First-principles data

Task: estimate the PBEsol+D3(BJ) result for MgHg3CdS5 (No. 160) (at a pressure of 1.5 GPa).
Answer: volume 23.9 Å^3/atom

Task: estimate the OFR2 result for Tl2CuCl2Br2 (I4/mmm) (remark: doubtful: it includes the strain energy of another functional's geometry).
Answer: ΔE_f -0.86 eV per atom